Simulation summary

[optB88-vdW//rev-vdW-DF2] the reaction SiHCl3* → SiHCl2* + Cl* on Co/Si-terminated CoSi(100) precovered with 8.5 Cl per nm², 1.17 nm² cell (remark: the same calculation in rev-vdW-DF2 missed its lab check on clean surfaces' barriers; the surface itself rearranges; the layer rearranges into a higher form than its reference, and a lower one may exist; the saddle has no imaginary mode on a rigid slab): activation barrier for the back reaction starting from separately adsorbed products = 0.92 eV
[r2SCAN+rVV10//rev-vdW-DF2] decomposition of *HCOOH to *HCO and *OH on CH2CHCH2-modified Ru(0001) (CH2CHCH2 coverage 2.9 nm⁻²), simulation cell of 1.02 nm² in the surface plane (remark: the same calculation in rev-vdW-DF2 missed its lab check on clean surfaces' barriers; an adsorbed state may be short-lived): activation barrier for the back reaction starting from separately adsorbed products = 0.83 eV